When GdAuO3 (Pnma) is calculated with r2SCAN, the mass per unit volume is 9.82 g/cm³, the energy relative to the most stable decomposition products is 100 meV atom⁻¹ and the cohesive energy E_c is 5.13 eV atom⁻¹.
We ran r2SCAN on Mn2Fe3Pd3 (P-4m2) and found that its mass per unit volume is 8.85 g/cm³, its energy relative to the most stable decomposition products is 164 meV atom⁻¹, its cohesive energy E_c is 4.24 eV atom⁻¹ and its density of states at the Fermi level is 0.49 per eV per atom.
When KSrIrWO6 (F-43m) is calculated with PBEsol, the mass per unit volume is 8.23 g/cm³ and the energy relative to the most stable decomposition products is 74 meV atom⁻¹.
We ran r2SCAN on Sc4SeS3 (Pm-3m) and found that its mass per unit volume is 4.01 g/cm³, its energy relative to the most stable decomposition products is 62 meV atom⁻¹, its cohesive energy E_c is 5.45 eV atom⁻¹ and its density of states at the Fermi level is 0.54 per eV per atom.
When ZnAl3GeN5 (P2221) is calculated with r2SCAN, the mass per unit volume is 4.46 g/cm³, the energy relative to the most stable decomposition products is 26 meV atom⁻¹ and the cohesive energy E_c is 5.09 eV atom⁻¹.
When Mg5Pt5Sb (P3m1) is calculated with r²SCAN+rVV10, the mass per unit volume is 10.98 g/cm³, the energy relative to the most stable decomposition products is 53 meV atom⁻¹, the cohesive energy E_c is 4.66 eV atom⁻¹ and the density of states at the Fermi level is 0.32 per eV per atom.
We ran r2SCAN on ZrNbCN (Pnma) and found that its mass per unit volume is 7.47 g/cm³, its energy relative to the most stable decomposition products is 29 meV atom⁻¹, its cohesive energy E_c is 7.39 eV atom⁻¹ and its density of states at the Fermi level is 0.03 per eV per atom.
We ran r²SCAN+rVV10 on BeAlB (F-43m) and found that its mass per unit volume is 2.57 g/cm³, its energy relative to the most stable decomposition products is -31 meV atom⁻¹ and its cohesive energy E_c is 4.73 eV atom⁻¹.